DFT results

Q: What does HSE06 give for Al on Zr's site next to Cl on O's site in monoclinic ZrO2 (space group P21/c) (charge -1, spin 1/2, on the O site with 3 Zr at a mean 2.09 Å, about C1 symmetry, nucleus: Zr with 6 O at 2.11 to 2.29 Å and 1 Cl at 2.52 Å, with the most spin) (remark: hardly checked against measurements for such a metal; much of the isotropic part may be the PAW potential's error; the isotropic part is numerically unsure by about 3 MHz; the orbital term is left out, and may be large; the isotropic part lacks core polarization)?
A: The ⁹¹Zr isotropic hyperfine coupling constant is 57.5 MHz.

Task: estimate the DD-PBE0 on HSE06 geometries result for W_Hf-Sc_Hf in HfO₄Zr (space group Pc) (polar orthorhombic phase, Hf and Zr in alternate (001) planes, charge 0, spin 1/2, about C1 symmetry, nucleus: Zr with 7 O at 2.03 to 2.25 Å, 3.47 Å from the atom with the most spin) (remark: hardly checked against measurements for such a metal; the isotropic part is numerically unsure by about 3 MHz; the isotropic part lacks core polarization).
Answer: ⁹¹Zr isotropic hyperfine coupling constant -11.9 MHz